gas-phase formation of AlH(CH3)Cl and Si(CH3)4 from AlH(CH3)2 and SiCl(CH3)3 via ligand exchange by ωB97X-D3(BJ) => reacting Al-C bond length in reactant 1 1.95 Å, Mayer bond order of the first reactant's reacting aluminum–carbon bond 1.06, first reactant's Hirshfeld charge on aluminum 0.55 e, length of the silicon–chlorine bond that reacts in the second reactant 2.08 Å, Mayer bond order of the reacting Si-Cl bond in the second reactant 1.09, Si Hirshfeld charge (reactant 2) 0.39 e